Calculated properties

the gas-phase dissociation SiMe3(CH2tBu) → SiMe3 + CH2tBu by r²SCAN-D4//ωB97X-D3(BJ) (remark: not checked against measurements) -> BDE at 0 K 3.41 eV